We ran NEVPT2 on CrMgO$_{4}$ in P6$_{3}$mc and found that its energy of Ni²⁺'s ³T2 band is 1.04 eV, its energy of Ni²⁺'s ³T1(F) band is 1.77 eV and its energy of Ni²⁺'s ³T1(P) band is 3.37 eV.

When MgMo$_{2}$O$_{7}$ in P2$_{1}$/c is calculated with NEVPT2, the energy of Ni²⁺'s ³T2 band is 1 eV, the energy of Ni²⁺'s ³T1(F) band is 1.71 eV and the energy of Ni²⁺'s ³T1(P) band is 3.33 eV.

When MgV2O6 in R-3 is calculated with NEVPT2, the energy of Ni²⁺'s ³T2 band is 1.09 eV, the energy of Ni²⁺'s ³T1(F) band is 1.86 eV and the energy of Ni²⁺'s ³T1(P) band is 3.45 eV.

When geikielite (MgO$_{3}$Ti) in R-3 is calculated with NEVPT2, the energy of Ni²⁺'s ³T2 band is 1 eV, the energy of Ni²⁺'s ³T1(F) band is 1.69 eV and the energy of Ni²⁺'s ³T1(P) band is 3.30 eV.

When Zn2Ti3O8 in P63mc is calculated with NEVPT2, the energy of Ni²⁺'s ³T2 band is 0.99 eV, the energy of Ni²⁺'s ³T1(F) band is 1.68 eV and the energy of Ni²⁺'s ³T1(P) band is 3.30 eV.

When Ba5SrMg2Si4O16 in P2/c is calculated with NEVPT2, the energy of Ni²⁺'s ³T2 band is 0.80 eV, the energy of Ni²⁺'s ³T1(F) band is 1.42 eV and the energy of Ni²⁺'s ³T1(P) band is 3.10 eV.

We ran NEVPT2 on trirutile O$_{6}$Ta$_{2}$Zn and found that its energy of Ni²⁺'s ³T2 band is 0.94 eV, its energy of Ni²⁺'s ³T1(F) band is 1.61 eV and its energy of Ni²⁺'s ³T1(P) band is 3.25 eV.